{"compound": "TiO", "space_group": "P-62m", "system": "Ce substituting for Ti (6-fold site), 5.56% Ce", "method": "r2SCAN+rVV10", "remark": "doubtful: the average over energy may be far from the value at the Fermi level itself, and can even change the other way", "density of states within about 0.4 eV of the Fermi energy [states/eV per atom]": 0.314}
{"compound": "Nb2W2S5Se3", "space_group": "P1", "method": "vdW-DF", "density of states within about 0.4 eV of the Fermi energy [states/eV per atom]": 0.384}
{"compound": "Sr5AgO6", "space_group": "C2/m", "method": "GAM", "density of states within about 0.4 eV of the Fermi energy [states/eV per atom]": 0.424}
{"compound": "Ni2In3", "space_group": "P-3m1, trigonal", "system": "Fe on the In site (Fe_In) (11-fold site), sublattice concentration 1/18", "method": "LDA", "density of states within about 0.4 eV of the Fermi energy [states/eV per atom]": 0.445, "spin polarization near the Fermi level [%]": -15.30, "maximum spin magnetic moment on a single atom [μ_B]": 2.927}
{"compound": "Sr2Zn4Ga3Ge", "space_group": "C222", "system": "neutral Ga-on-Zn antisite (site 1 of 3), 30-atom cell", "method": "r2SCAN+D3(BJ)", "density of states within about 0.4 eV of the Fermi energy [states/eV per atom]": 0.305}
{"compound": "IrCuAl2", "space_group": "Cmme, orthorhombic", "system": "Sn on the Al site (Sn_Al) (12-fold site), sublattice concentration 1/24", "method": "vdW-DF3-opt1", "density of states within about 0.4 eV of the Fermi energy [states/eV per atom]": 0.148}
{"compound": "In3Ga3S8", "space_group": "Imm2", "system": "neutral S vacancy (site 4 of 4), 28-atom cell", "method": "PBEsol", "remark": "doubtful: the average over energy may be far from the value at the Fermi level itself, and can even change the other way", "density of states within about 0.4 eV of the Fermi energy [states/eV per atom]": 0.211}
{"compound": "SrMnP", "space_group": "P4/nmm, tetragonal", "system": "neutral O in an interstitial position (O_i), 24 atoms/cell", "method": "PBEsol", "density of states within about 0.4 eV of the Fermi energy [states/eV per atom]": 0.643, "spin polarization near the Fermi level [%]": -22.96, "net magnetic moment of the simulation cell (spin only) [μ_B]": 12.48, "maximum spin magnetic moment on a single atom [μ_B]": 1.621}
{"compound": "Sc7Te", "space_group": "Cmcm, orthorhombic", "system": "Se on the Te site (Se_Te), sublattice concentration 1/4", "method": "SG4", "density of states within about 0.4 eV of the Fermi energy [states/eV per atom]": 1.346}
{"compound": "Sn2Mo2S7Te", "space_group": "Cm", "system": "N substituting for S (site 4 of 5), 1 in 28", "method": "HSE06", "density of states within about 0.4 eV of the Fermi energy [states/eV per atom]": 0.189}
{"compound": "Al4Zr2C5", "space_group": "R-3m, rhombohedral", "system": "Mn on the Al site (Mn_Al) (site 1 of 2), sublattice concentration 1/12", "method": "r2SCAN", "density of states within about 0.4 eV of the Fermi energy [states/eV per atom]": 0.110, "spin polarization near the Fermi level [%]": 33.10, "net magnetic moment of the simulation cell (spin only) [μ_B]": 2.146, "maximum spin magnetic moment on a single atom [μ_B]": 1.971}
{"compound": "RuRh4Al5", "space_group": "P4/mmm, tetragonal", "system": "Ag on the Ru site (Ag_Ru), sublattice concentration 1/4", "method": "optB86b-vdW", "density of states within about 0.4 eV of the Fermi energy [states/eV per atom]": 0.271}
{"compound": "La4Sn2O", "space_group": "P2_1/m, monoclinic", "system": "neutral La vacancy defect (Vac_La) (14-fold site), 28 atoms/cell", "method": "BEEF-vdW", "density of states within about 0.4 eV of the Fermi energy [states/eV per atom]": 0.829}
{"compound": "Au2Ga2Sb", "space_group": "P6_3/mmc, hexagonal", "system": "neutral antisite Sb on the Au sublattice (Sb_Au), 30 atoms/cell", "method": "r2SCAN+SOC", "density of states within about 0.4 eV of the Fermi energy [states/eV per atom]": 0.330}
{"compound": "Ru9Ir5", "space_group": "P3m1, trigonal", "system": "Cu on the Ir site (Cu_Ir) (site 2 of 5), 20% Cu doping", "method": "r2SCAN", "density of states within about 0.4 eV of the Fermi energy [states/eV per atom]": 0.832}
{"compound": "La2Pt4ZnGa3", "space_group": "P-4m2, tetragonal", "system": "neutral antisite Pt on the Ga sublattice (Pt_Ga) (5-fold site), 30 atoms/cell", "method": "r2SCAN", "density of states within about 0.4 eV of the Fermi energy [states/eV per atom]": 0.573}